Compound, Space group, Method, Compression modulus [GPa]
tetragonal ZnTi5, "P4/mmm, #123", DFT-PBEsol, 115